Computed values

crystal, space group, system, method, surface energy σ [J/m²]
Pt2Si3, P63/mmc, "(0001) surface, 12.0 Å film", GGA-PBEsol, 1.3